According to r2SCANh, the silver manganese indium telluride AgMnInTe₃ (space group No. 1) has a maximum local spin moment of 4.427 Bohr magnetons.
According to SOGGA, chalcopyrite CdGeAs2 (space group I-42d) (+3.6% shear strain between [001] and [110]) has an E_strain of 3.819 meV per atom and a tangential stress of 1.374 GPa.
At the PBEsol level, the gold gallium sulfide AuGaS₂ (space group No. 84) shows an average electron effective mass of 0.99 m_e.
According to PBEsol, Ti2Mo (space group C2/m) has a λe-ph of 1.077 and an electronic mean free path at T = 300 K of 1.781 nm.
At the PET-OMAD-S (machine-learned potential) level, chalcopyrite CdGeP₂ (space group No. 122) shows a compression modulus of 72 GPa.
At the PBEsol level, TiZrTa2Si2 (space group I4mm) (remark: without LO-TO splitting) shows a highest phonon wavenumber at q = 0 (without LO–TO splitting) of 395 cm-1.
At the PBEsol level, the zirconium rhodium zinc germanide Zr₃RhZn₃Ge₂ (space group No. 189) shows an E_form of -0.68 eV atom⁻¹.
According to PBEsol, AgMgSbO4 (space group I-4) has a calculated band gap of 0.71 eV.
According to M06, TiGeO4 (space group I-4m2) has a calculated band gap of 4.52 eV.
According to PET-OMAD-S (machine-learned potential), MnCo intermetallic (space group No. 187) has a compression modulus of 292 GPa.
According to r2SCAN, La₂Ti₂GeO₉ (space group No. 12) has an E_form of -3.25 eV atom⁻¹.
At the HSE06 level, ordered Mg₀.₄Cd₀.₆S₀.₆Te₀.₄ (space group No. 160) (under uniaxial strain of +1.6% in the [11-20] direction) shows a calculated band gap of 1.00 eV.
According to HSE06, Sr₂MnSeO₆ (space group No. 87) (remark: not the ground state) has a volume of 11.7 A^3/atom.
According to PBEsol, CsK₂Au₃Bi₂ intermetallic (space group No. 166) (remark: doubtful) has an average electronic part of the relative permittivity of 12.86 and a directionally averaged long-wavelength refractive index of 3.586.
At the HSE06 level, Cu₂ZnSiO₄ (space group No. 12) (remark: without LO-TO splitting) shows a highest phonon wavenumber at q = 0 (without LO–TO splitting) of 792 cm-1.
At the r2SCAN level, GeCu₃ (space group No. 194) shows an electron-phonon resistivity at 300 K of 7.6 μΩ cm.
According to HSE06, Ni₄AuSn₃ intermetallic (space group No. 123) (remark: doubtful: it includes the strain energy of another functional's geometry) has an E_form of -0.12 eV atom⁻¹.
According to PBEsol, GaAl4P2N3 (space group C2) has a direction-averaged hole mass mh (harmonic mean) of 1.708 m_e, a polycrystalline shear modulus in the Voigt-Reuss-Hill approximation of 73.95 GPa, a VRH Young's modulus of 188.1 GPa, a max. Γ phonon freq. (computed cell) of 639.8 cm-1, an energy of mixing ΔE_mix (reference states: GaAl₄P₅ and GaAl₄N₅, both in space group I-4) of 157.0 meV per atom and a Hill-averaged Poisson ratio of 0.272.
At the HSE06 level, RbCu₃OSe (space group No. 156) shows an E_form of -0.65 eV atom⁻¹.
At the PBE0 level, SrCaAuAs (space group F-43m) shows a calculated minimum direct energy gap of 1.303 eV.
According to r2SCAN, the sodium lanthanum titanium oxide NaLaTi₂O₆ (space group No. 146) has a calculated minimum direct energy gap of 2.785 eV.
According to r2SCAN, YNi2Si2 (space group I4/mmm) (-2% biaxial strain in the (110) plane) (remark: without LO-TO splitting) has a highest phonon wavenumber at q = 0 (without LO–TO splitting) of 414 cm-1.
At the r2SCAN+D3(BJ) level, the magnesium indium tin oxide MgIn₂SnO₆ (space group No. 146) (under uniaxial strain of +1% in the [1-100] direction) shows a calculated band gap of 2.47 eV.
At the r2SCAN level, PdNi₂Al intermetallic (space group No. 123) (under uniaxial strain of -0.5% in the [001] direction) shows a lattice parameter along the a axis of 3.628 Å, a unit cell dimension c of 3.704 Å, a density ρ of 8.541 g/cm3, an average nearest-neighbor distance of 2.566 Å, a distance from aluminum to the closest atom in its first coordination shell of 2.566 Å and a longest Al bond length in the first coordination shell of 2.592 Å.